r2SCAN+U+rVV10 gives ZnMn2WO6 (space group R3, rhombohedral) a B0 of 141 GPa.

r2SCAN predicts that TbCr3Te3 (space group P-3m1, trigonal) has a B0 of 52 GPa.

r2SCAN predicts that Nb5MoSb2 (space group P42/mcm) has a B0 of 190 GPa.

r2SCAN+U gives Ba4Mo2TcO12 (space group R-3m, rhombohedral) a B0 of 102 GPa.

r2SCAN predicts that PbBeF6 (space group P-1, triclinic) has a B0 of 38 GPa.

r2SCAN+rVV10 gives Pt3CuSnGe3 (space group Pm, monoclinic) a B0 of 137 GPa.

r2SCAN gives FeAlSi (space group P4/nmm, tetragonal) a B0 of 147 GPa.

r2SCAN+U gives La2CuMnO6 (space group P-1, triclinic) a B0 of 153 GPa.

r2SCAN gives Al5B3C6 (space group Cm, monoclinic) a B0 of 121 GPa.

r2SCAN gives Ti4Fe2Ru7Al (space group R-3m, rhombohedral) a B0 of 228 GPa.

r2SCAN gives La2CoN3 (space group Immm, orthorhombic) a B0 of 154 GPa.

r2SCAN predicts that Ti2Mn3Al (space group P63/mmc, hexagonal) has a B0 of 78 GPa.

r2SCAN predicts that TiTa7Fe4Ir6Sn8 (space group P-421m) has a B0 of 180 GPa.

r2SCAN+U gives FeVO3 (space group P-1) a B0 of 162 GPa.

r2SCAN+U gives NiB2O4 (space group C2/c, monoclinic) a B0 of 162 GPa.

r2SCAN predicts that W5Mn2B6 (space group Amm2, orthorhombic) has a B0 of 282 GPa.